Computed values

orthorhombic PbGe₉ (space group No. 44), -4.5% uniaxial strain parallel to [100] / GGA-PBE / longest distance from Pb to its first shell of neighbours: 2.735 Å / mean transverse strain: 1.068 %
monoclinic SnGe₆Pb (space group No. 6), under biaxial strain of +2% in the (100) plane / GGA-PBE / longest distance from Pb to its first shell of neighbours: 2.791 Å / strain normal to the (100) plane: -0.902 %